DFT results

With LC-ωPBE-D3(BJ)/SMD//B3LYP-D4, we obtain for the Si–Br cleavage reaction of SiH3-Br with HF2⁻ in water (3 further explicit waters, etchant at 1 mol/L, associative path) (remark: this method missed its lab check; the change with temperature is unreliable; rough, as its top isn't a saddle) a log10 of the Eyring rate constant per bond (s⁻¹) at 80 °C and 1 M etchant of 7.4.

With LAK on r²SCAN geometries, we obtain for an O atom (bonded to 1 In, 1 Ga and 2 Zn; 3.89 Å from the defect) at interstitial H (charge -1; as H on metal; nearest metals Ga at 1.6 Å, Zn at 1.8 Å, Zn at 2.9 Å, Zn at 3.2 Å and Zn at 3.3 Å) in amorphous InGaZnO4 (remark: such values missed their lab check; a learned potential made the glass; the structure isn't a minimum in HSE06; usually not the lowest form at this charge) a ¹⁷O C_Q of -1.47 MHz.

Calculations on a rhodium-for-silicon substitution (Rh_Si) in 3C-carborundum (charge +1, no free-carrier scattering) with PBEsol (partly with r²SCAN force constants) + T-matrix and Boltzmann transport (remark: the same calculation in r2SCAN missed its lab check on dopants that give free carriers; the defect's scattering is probably a little low; may not be converged in the phonon mesh; from a small supercell, whose images affect the defect strongly) yield a defect concentration for a 10% reduction in lattice thermal conductivity at 300 K of 1.8e+18 cm^-3 and a defect concentration for a 50% reduction in lattice thermal conductivity at 300 K of 5.6e+19 cm^-3.

Calculations on vacant O site in amorphous In–Ga–Zn oxide (In:Ga:Zn = 2:1:2) (161-atom sample no. 4) with HISS + transition-state theory with r²SCAN prefactors (remark: a learned potential made the glass; not checked against measurements; corrected for the glass's own relaxation) yield an activation energy of diffusion for the defect in the +2 charge state, 100–400 °C of 1.62 eV and a log₁₀(D₀ / cm² s⁻¹) for charge state +2, 100–400 °C of -1.6.